Crystal	Space group	System	Method	Result
trigonal CHfN2Zr2	#164	(10-10) surface, 5.6 Å thick film	PBEsol	density of states within about 0.2 eV of the Fermi level 0.560 states/eV per atom
Zr2Ga	I4/mcm	(101) surface, 4.2 Å film	PBEsol	density of states within about 0.2 eV of the Fermi level 1.349 states/eV per atom
orthorhombic AgAlCu	#44	-	LDA	density of states within about 0.2 eV of the Fermi level 0.224 states/eV per atom; mean Fermi velocity 11.01 10⁵ m/s
hexagonal NbP2Ta	#187	(11-20) surface, 9.9 Å thick film	PBE	density of states within about 0.2 eV of the Fermi level 0.494 states/eV per atom
tetragonal FeNi3	#139	(100) surface, 3.5 Å thick film	PW91	density of states within about 0.2 eV of the Fermi level 1.169 states/eV per atom; spin polarisation near the Fermi level -67.32 %; largest spin moment on one atom 3.030 μB
rutile-type tungsten dioxide	-	(100) surface, 12.5 Å thick film	PBE	density of states within about 0.2 eV of the Fermi level 0.291 states/eV per atom
monoclinic AgAl5	#12	(100) surface, 14.0 Å thick film	optB86b-vdW	density of states within about 0.2 eV of the Fermi level 0.390 states/eV per atom
delta′-dititanium nitride	#141	(110) surface, 7.3 Å thick film	PBEsol	density of states within about 0.2 eV of the Fermi level 0.884 states/eV per atom
cubic AsBaPt	-	(001) surface, 10.1 Å thick film	PBEsol	density of states within about 0.2 eV of the Fermi level 0.432 states/eV per atom
hexagonal HfN2V	#187	(11-20) surface, 8.8 Å thick film	r2SCAN	density of states within about 0.2 eV of the Fermi level 0.473 states/eV per atom
monoclinic MoReS2Se2	#8	-	rev-vdW-DF2	density of states within about 0.2 eV of the Fermi level 0.444 states/eV per atom
AlCuGa	-	(110)-oriented film, thickness ~8 Å, Si replacing the outermost Al atoms	PBEsol	density of states within about 0.2 eV of the Fermi level 0.405 states/eV per atom